Computed values

- SrBrF3 (P-6m2): PBE0 electronic permittivity 2.30, lowest optical vibration at Γ 72 cm⁻¹, highest vibration at Γ, with the longitudinal shift 520 cm⁻¹
- ordered Ga0.2Al0.8P (R3m): r²SCAN+rVV10 lattice thermal conductivity in its best direction at 300 K by the Boltzmann equation in r2SCAN 64.41 W/(m K)
- BeCdZn2P4 (P21): HSE06 with spin-orbit coupling excess of the least direct gap over the band gap by HSE06 with spin-orbit coupling 0.48 eV, narrowing of HSE06's band gap by spin-orbit coupling 0.02 eV
- PtB5P7O26 (P2): HSE06 hybrid DFT calculated least direct gap 4.04 eV
- Ag3Cu3Ta2Te8 (R3m): r2SCAN meta-GGA bulk modulus 26 GPa
- HgGaAlSiAs4 (I-4): HSE06 hybrid DFT formation energy -0.29 eV/atom
- orthorhombic Ni2Ge, spin-orbit: if heavy: r2SCAN meta-GGA phonon-limited resistivity at 300 K along the best direction in r2SCAN, with any correction for spin-orbit coupling 20.73 μΩ cm, ratio of the highest to the lowest resistivity by direction in r2SCAN, with any correction for spin-orbit coupling 1.18, phonon-limited resistivity at 77 K by Ziman's formula in r2SCAN, with any correction for spin-orbit coupling 3.70 μΩ cm, rise of the phonon-limited resistivity with temperature at 300 K in r2SCAN, with any correction for spin-orbit coupling 0.359 % per K, Drude lifetime of the electrons at 300 K 12.8 fs, plasma energy in r2SCAN 4.17 eV
- Pb3Lu2O6 (R-3c), (10-10) facet: r2SCAN meta-GGA surface energy 0.44 J/m2